Simulation summary

r2SCAN predicts that an In atom (with a share of the trapped electrons; neighbours O at 2.13, 2.13 and 2.22 Å; nearest metal Ga at 2.95 Å; 1.57 Å from the defect) at an O vacancy (charge 0; the missing O was bonded to 2 In and 1 Ga; nearest metals In at 1.6 Å, Ga at 1.7 Å, In at 2.4 Å, Zn at 3.3 Å and In at 3.6 Å) in amorphous oxide with a metal composition of In:Ga:Zn = 5:1:6 (remark: not checked against measurements; a learned potential made the glass; it may ionize in a larger cell; with the core hole its sign may differ) has an initial-state In 1s core-level binding energy shift relative to the In average in the defect-free film of 0.32 eV and a change in the atom's initial-state In 1s binding energy on introducing the defect of -0.02 eV.
HSE06 predicts that As on N's site next to interstitial F in wurtzite GaN (P63mc) (charge 0, spin 1/2, about Cs symmetry, nucleus: Ga with 3 N at 1.90 to 1.92 Å and 1 As at 2.31 Å, 2.31 Å from the atom with the most spin) (remark: this charge is never the stable one; the isotropic part lacks core polarization) has a ⁶⁹Ga A-tensor eigenvalue of least magnitude of 24.0 MHz, a ⁶⁹Ga principal hyperfine coupling constant (second largest in magnitude) of 24.0 MHz and a largest-magnitude principal value of the ⁶⁹Ga hyperfine tensor of 190 MHz.
optB88-vdW on rev-vdW-DF2 geometries gives an ordered monolayer of the thiol C12H23F3S (R-SH → RS* + ½ H2, R = 12,12,12-trifluorododecyl) on bare TiN(100) (3.74 molecules per nm², 1 per cell) (remark: not checked against measurements) an average reaction energy per adsorbate (uncoated surface and gas as reference, negative = favourable) of -2.59 eV.
HSE06 predicts that a Co_Hf center in ordered Hf0.5Zr0.5O2 (Pc) (polar orthorhombic phase, Hf and Zr in alternate (001) planes, charge 0, spin 5/2, about C1 symmetry, nucleus: O with 1 Hf at 2.02 Å, 1 Co at 2.09 Å and 1 Zr at 2.12 Å, 2.09 Å from the atom with the most spin) (remark: a lower, rearranged state exists) has an a_iso(¹⁷O) of -12.2 MHz, an A_dip(¹⁷O) (A∥ = A_iso + 2A_dip) of -3.59 MHz, a CQ(¹⁷O) of -2.33 MHz, a η of 0.81, a site spin magnetisation (Voronoi-cell integration) of 0.134 electrons and a net s-electron spin within the atom's projector augmented-wave sphere of 0.008 electrons.
HSE06 on r2SCAN geometries predicts that an In atom (bonded to 6 O; to 5 O without the defect; 2.73 Å from the defect) at interstitial H (charge +1; as a hydroxyl; nearest metals Ga at 2.6 Å, In at 2.7 Å, In at 2.7 Å, Ga at 3.0 Å and Zn at 3.4 Å) in amorphous InGaZnO4 (remark: such values missed their lab check, which had only other elements; a learned potential made the glass; includes a lasting rearrangement of the glass) has a quadrupole coupling constant C_Q of ¹¹⁵In of -297 MHz.
PBEsol on HSE06 geometries predicts that a Tc_Al center in alpha-alumina (charge -1, spin 1/2, about C3 symmetry, nucleus: Al with 6 O at 1.84 to 2.02 Å, 2.76 Å from the atom with the most spin, mean of 3 alike) has a ²⁷Al CQ of -1.37 MHz and a site spin magnetisation (Voronoi-cell integration) of 0.002 electrons.
ωB97M-V/C-PCM//B3LYP-D4 predicts that H3PO4-mediated aqueous cleavage of the Hf-O bond, doped/mixed HfO2 cluster model Hf(OH)3-OTi(OH)3 (3 further explicit waters, etchant at 1 mol/L, a path on which the metal first binds the new group) (remark: this method missed its lab check; the metal has fewer neighbors than in many solids, so may react far more easily than its film; the metal may hold too few waters; ωB97M-V's barriers on metals are below measured ones; forms with a further bridge, which can be much lower, were left out) has an overall free-energy barrier ΔG‡ (25 °C, largest climb from the reactants or any earlier minimum) of 92.2 kJ mol⁻¹ and a common logarithm of the transition-state theory (TST) rate per bond per second in 1 molar etchant at 25 °C of -3.4.
RPBE on r2SCAN+rVV10 geometries gives Cd adatom on free-standing graphene with a F-passivated six-atom pore (one ring missing), one F on each of the 6 rim atoms (remark: the same calculation in r2SCAN+rVV10 missed its lab check; a lower state that displaces an atom of the sheet isn't counted; a site away from the opening is lower) a binding energy at the most stable site, relative to the free atom (positive = bound) of -0.07 eV and an energy relative to an adatom on the pristine sheet at its deepest site of -0.05 eV.